Ba₃Sc₂N₄ in C2/c
functional: r²SCAN
density ρ: 5.08 g/cm^3
atomisation energy per atom: 4.87 eV/atom